Simulation summary

1. interstitial H near the interface of SiO2 on relaxed Si0.75Ge0.25(001), 0.2 Å into the Si0.75Ge0.25 from interface 1, bonded to 2 Si at charge +1, bonded to 1 Si at charge -1: HISS (remark: one site in one model; a metastable level in HSE06; the same calculation in HSE06 missed its lab check) +1/0 CTL relative to the Si0.75Ge0.25 VBM 1.09 eV